{"formula": "KPtF6", "sg": "#166", "xc": "r2SCAN", "DOS within ~0.2 eV of EF [states/eV per atom]": 1.322}
{"formula": "CaCrO3", "sg": "Pnma", "xc": "r2SCAN", "remark": "not the ground state", "net spin moment [Bohr magnetons per atom]": 0.40}